r2SCAN predicts that the (11$\bar{2}$0) surface plane of In1 Se3 Y1 (space group R3m, no. 160) has a specific surface energy of 0.61 J/m^2. r2SCAN gives the (110) surface plane of Bi1 Hg1 Ti6 (space group Pm$\bar{3}$, no. 200) a specific surface energy of 1.72 J/m^2. r2SCAN predicts that the (201) surface plane of Cu3 In3 O8 (space group C2/m, no. 12) (remark: perhaps lowered by a distortion) has a specific surface energy of 1.14 J/m^2. r2SCAN gives the (113) surface plane of B1 Re1 W1 (space group Fmmm, no. 69) a specific surface energy of 3.08 J/m^2. r2SCAN gives the (110) surface of WMoO6 (space group Amm2) a specific surface energy of 0.63 J/m^2. r2SCAN gives the (10$\bar{1}$) surface plane of Hf4 N6 Y1 (space group C2/m, no. 12) a specific surface energy of 1.05 J/m^2. r2SCAN gives the (010) surface of LaPb2Bi2 (space group Cmcm) a specific surface energy of 0.31 J/m^2. r2SCAN predicts that the (100) surface of Sr2P2Se6 (space group P21/c) has a specific surface energy of 0.24 J/m^2.